{"compound": "tetragonal In2GaP3", "space_group": "I-4m2", "method": "PBEsol", "polycrystalline shear modulus in the Voigt-Reuss-Hill approximation [GPa]": 37.05, "E_Hill [GPa]": 94.77, "C11 [GPa]": 128.0, "C12 [GPa]": 30.33, "C13 [GPa]": 55.19}
{"compound": "orthorhombic Si3GeSn2", "space_group": "Imm2", "method": "MACE-MPA-0 (machine-learned potential)", "polycrystalline shear modulus in the Voigt-Reuss-Hill approximation [GPa]": 21.79, "E_Hill [GPa]": 58.64, "VRH Poisson's ratio": 0.345, "Vickers hardness (empirical model) [GPa]": 3.291, "speed of sound (longitudinal, polycrystalline) [km s⁻¹]": 4.619, "S-wave velocity of the polycrystalline material [km s⁻¹]": 2.244}
{"compound": "cubic NbMo", "space_group": "Pm-3m", "method": "SevenNet-l3i5 (machine-learned potential)", "polycrystalline shear modulus in the Voigt-Reuss-Hill approximation [GPa]": 41.56, "E_Hill [GPa]": 117.3, "C11 [GPa]": 283.8, "C12 [GPa]": 187.8, "C44 [GPa]": 37.74, "VRH Poisson's ratio": 0.411}
{"compound": "orthorhombic Ga2AlP2As", "space_group": "Imm2", "method": "GFN1-xTB (tight binding)", "polycrystalline shear modulus in the Voigt-Reuss-Hill approximation [GPa]": 36.04, "E_Hill [GPa]": 91.35}